Simulation summary

[Meep, on r2SCAN+U] V2ScO4 (I41/amd, no. 141): wire grid's extinction ratio at 365 nm = 5.2 dB, wire grid's transmittance at 365 nm = 84 %
[r2SCAN+U] ScCrO4 (Cmm2): free path beyond which half of the heat is carried at 300 K by the Boltzmann equation in r2SCAN+U = 8.8 nm, share of the heat-carrying phonons' scattering that is by four-phonon collisions at 300 K by the Boltzmann equation in r2SCAN+U = 10.1 %
[r2SCAN meta-GGA] Hg3BeS4 (I-42m), (114) surface: surface energy = 0.4 J/m2
[r2SCAN meta-GGA] Y4ZnS2 (Cmcm), (012) surface: surface energy = 1.1 J/m2
[r2SCAN meta-GGA] TaVO5 (Pnma): shear modulus = 48 GPa, Young's modulus = 127 GPa
[DFT-LDA] NiAuBi2 (P-3m1): net magnetic moment = 0.0 μB/atom
[Ziman's formula (on r2SCAN's electron-phonon coupling, with PBEsol's spin-orbit correction)] HfVIr (Cmcm), spin-orbit: if heavy: rise of the phonon-limited resistivity with temperature at 300 K = 0.372 % per K
[r2SCAN meta-GGA] SnIn6Mg2 (P-1, no. 2): net magnetic moment = 0.0 μB/atom
[r2SCAN meta-GGA] zinc-blende AlAs (F-43m): lattice thermal conductivity in its best direction at 300 K by the Boltzmann equation in r2SCAN = 101.92 W/(m K), rise in the lattice thermal conductivity in r2SCAN at 300 K with one isotope of each element = 0 %
[r2SCAN meta-GGA] CuTiSiAs (P4/nmm, no. 129), (102) surface: surface energy = 1.3 J/m2
[r2SCAN meta-GGA] Hf3O (R-3c, no. 167), (20-25) surface: work function = 3.4 eV
[r2SCAN meta-GGA] Mo7Ta (Immm, no. 71): volume = 16 Å³/atom